Q: What does r²SCAN+U ΔSCF estimate give for CaAlSiN3 (CASN) (space group Cc)?
A: The estimated depth of the Eu²⁺ 5d level below the conduction band minimum is 0.66 eV.